Calculated properties

Calculations on an O atom (bonded to 1 In, 1 Ga and 2 Zn; 3.14 Å from the defect) at an O vacancy (charge 0; the missing O was bonded to 1 Ga and 2 Zn; nearest metals Zn at 1.5 Å, Ga at 1.7 Å, Zn at 1.9 Å, Zn at 3.2 Å and Zn at 3.5 Å) in a-InGaZnO4 (cooling rate 3 K/ps) with DFT-r2SCAN (remark: not checked against measurements; a learned potential made the glass; with the core hole its sign may differ) yield an initial-state O 1s core-level binding energy shift relative to the O average in the defect-free film of 0.58 eV and an initial-state O 1s core-level shift (CLS) from the same atom's binding energy in the pristine structure of -0.06 eV.